Calculated properties

Experiment gives MgF2 (P42/mnm) a formation enthalpy of -1124 kJ/mol (298 K, fluorine bomb calorimetry). With DFT-PBE, we obtain for magnesium fluoride (MgF2) in Fd-3m an enthalpy of formation of -3.38 eV per atom.
Calculations on Cs7F11Ni2 in Cmmm with r²SCAN+U yield a ρ of 4.84 g/cm³ and a decomposition energy ΔEd (compound minus competing phases) of 57 meV per atom.
Calculations on LiOH·3H2O in P1 with r²SCAN+rVV10 yield a net magnetization of 0.00 Bohr magnetons per atom.
With DFT-PBE, we obtain for Bi2PdScTi4 in I4/mcm a max. atomic moment of 0.29 μB, a net magnetization of 0.15 T, a magnitude of the spin polarization at the Fermi level of 9 % and an energy by which FM order is favored over the best competing order of 4 meV per magnetic atom.
Measurements on CaTl (Pm-3m) find a formation enthalpy of -39 kcal/mol (CsCl type, 298 K). Calculations on B2 CaTl with DFT-r2SCAN yield an enthalpy of formation of -0.53 eV per atom.
With r²SCAN linear response, we obtain for Fe4O11P2 in P-1 (transition: Néel) a θCW (linear response) of -851 K.
With r²SCAN+U, we obtain for O5Ti2V in Cmcm a volume per atom of 11.6 Å³ per atom.
With DFT-r2SCAN, we obtain for L12 VNi3 in Pm-3m a shear modulus of 91 GPa and a Young's modulus of 241 GPa.
Calculations on PtSiV in Pnma with DFT-r2SCAN yield a ρ of 10.53 g/cm³ and an energy of cohesion of 5.79 eV per atom.
Calculations on GePaPt in F-43m with DFT-r2SCAN yield a max. atomic moment of 0.65 μB, a net magnetization of 0.15 T, a magnitude of the spin polarization at the Fermi level of 6 % and an energy by which FM order is favored over the best competing order of 8 meV per magnetic atom.
Calculations on U2MoOsC4 in Pmn21 with DFT-r2SCAN yield a volume per atom of 12.5 Å³ per atom.
With DFT-r2SCAN, we obtain for CSb3Ti2Zr3 in P63/mcm an enthalpy of formation of -0.84 eV per atom.
Calculations on BiCsZn in P63/mmc with r²SCAN+rVV10 yield a shear modulus of 15 GPa and a Young's modulus of 38 GPa.
Calculations on LiLu5S8 in C2/m with DFT-r2SCAN yield an enthalpy of formation of -2.23 eV per atom.
Calculations on Bi2O7Si2 in P-1 with r²SCAN with spin-orbit coupling yield a r2SCAN spin splitting at the valence band maximum of 0.000 meV, a Rashba parameter at the VBM (r2SCAN) of 0.00 eV Å, a r²SCAN spin-splitting energy ΔE at the CBM of 0.000 meV, a r2SCAN Rashba coefficient αR at the CBM of 0.00 eV Å and a valley splitting at the valence band maximum (r2SCAN) of 0.000 meV.
Calculations on Li2ZrBr4Cl2 in Cc with diffusion Monte Carlo on cohesion (with LDA's fixed nodes) yield a DMC cohesive energy of 3.78 eV per atom.